Calculated properties

compound, symmetry, system, theory, result
Ta2Nb2CN (11-20) surface, P3m1, 6.2 Å thick layer, HISS, electronic DOS in a window of about ±0.2 eV centered on the Fermi energy 0.470 states/eV per atom
Hf4Zr3N7, C2/m, "neutral Hf monovacancy (V_Hf) (site 2 of 2), 42-atom simulation cell", DFT (r2SCAN), electronic DOS in a window of about ±0.4 eV centered on the Fermi energy 0.270 states/eV per atom